DFT results

crystal & space group & theory & result & expt. \\
\hline
Nb2CSn MAX phase & P63/mmc & GGA-PBEsol & ρ(300 K) 14.8 micro-ohm cm & resistivity = 57.7 μΩ cm (211 MAX phase, 300 K) \\
thallium yttrium sulfide (TlYS$_2$) & R$\bar{3}$m, no. 166 & GGA-PBEsol & average electron effective mass 1.04 m_e & - \\